Calculated properties

PBE predicts that HfNTi(010) surface [Cmmm, No. 65] (7.5 Å film) has a work function of 3.54 eV.
r2SCAN predicts that MoTaW₂(010) surface [Cmm2, No. 35] (11.3 Å film) has a work function of 4.77 eV.
PBE predicts that O₄RuTi(010) surface [Cmmm, No. 65] (13.3 Å film) has a work function of 5.86 eV.
AM05 predicts that the (010) surface of TiPdSi2 [Pmc21] (14.3 Å film) has a work function of 4.50 eV.
BLYP gives bcc Fe(110) surface [Im3̄m, No. 229] (6.0 Å film) a work function of 4.15 eV. Experiment gives it a work function of 5.05 eV (bcc, single crystal, (110) face).
PBEsol gives the (010) surface of PtCu5 [Cmmm] (10.8 Å film) a work function of 4.65 eV.
PBE gives FeB-type SiTi(100) surface [Pnma, No. 62] (16.3 Å film) a work function of 2.94 eV.
PBE gives the (100) surface of IrO2 [P42/mnm] (9.1 Å film) a work function of 6.27 eV.
PBE predicts that the (110) surface of Hf5C2N3 [I4/mmm] (4.5 Å film) has a work function of 2.58 eV.
r2SCAN predicts that C₂SiTa(112̄0) surface [R3m, No. 160] (4.8 Å film) has a work function of 4.43 eV.
PBE gives HfSi₂Ta(112̄0) surface [R3̄m, No. 166] (7.3 Å film) a work function of 4.52 eV.
PBE gives GeSiTi(110) surface [F222, No. 22] (8.4 Å film) a work function of 4.01 eV.
LDA gives the (110) surface of CoPt3Ni2 [P4/mmm] (3.8 Å film) a work function of 5.59 eV.
PBEsol predicts that rutile O₂Ru(100) surface (8.9 Å film) has a work function of 5.64 eV. As measured, O2Ru (P42/mnm) has a work function of 4.95 eV (uniformly oxidised above 600 C).
PW91 predicts that CsCl-type AgSc(110) surface (7.2 Å film) has a work function of 3.54 eV.
r2SCAN predicts that CGe₄Sn(112̄0) surface [P3m1, No. 156] (5.8 Å film) has a work function of 4.37 eV.